Crystal; Space group; Theory; Result
rubidium tribromide (RbBr3); Cmcm, no. 63; r2SCAN; electronic permittivity 3.95
Ba3Br5F; Amm2; r2SCAN; electronic permittivity 3.44
Na5Nb7O24Sr4; R3, no. 146; r2SCAN; "electronic permittivity 4.47; lowest optical vibration at Γ -14 cm⁻¹; highest vibration at Γ, with the longitudinal shift 893 cm⁻¹"
K2Be(CO3)2; C2; r2SCAN; "electronic permittivity 2.21; lowest optical vibration 76 cm⁻¹; highest vibration at Γ, with the longitudinal shift 1617 cm⁻¹; polar coupling factor 1/ε∞ − 1/ε0 0.263"